Heusler Ni2MnGe (space group Fm-3m) / r²SCAN / calculated energy band gap: 0.00 eV
Au1 Hf1 Zn11 (space group C2/m) / r²SCAN / calculated energy band gap: 0.00 eV
Au1 Ir2 S4 (space group Fd-3m) / HSE06 / calculated energy band gap: 0.00 eV
KCdSn (space group Imm2) / HSE06 / calculated energy band gap: 0.00 eV